HSE06 on r2SCAN geometries gives an O atom (bonded to 1 In and 2 Ga at 1.92 to 2.14 Å) in InGaZnO4 (amorphous, quench rate = 270 K/ps) (non-defective cell, melt-quench realization 2) (remark: such values missed their lab check; a learned potential made the glass; the sign means little, as η is near 1) a nuclear quadrupole coupling constant C_Q of ¹⁷O of -3.47 MHz.